DFT results

[DD-RSH-CAM] ZrHfO4 [Cmmm, no. 65], K at an interstitial site (remark: this charge state isn't settled): shortest K–O bond length, q = +1 = 2.26 angstrom, shortest K–O bond length, q = -2 = 2.26 angstrom, shortest K–O bond length, q = -3 = 2.27 angstrom
[DD-RSH-CAM] tetragonal GeO2, substitutional K on the Ge site: shortest K–O bond length, q = -2 = 2.13 angstrom, K displacement from the ideal lattice site, charge state -2 = 0.37 angstrom, shortest K–O bond length, q = -3 = 2.19 angstrom, K displacement from the ideal lattice site, charge state -3 = 0.15 angstrom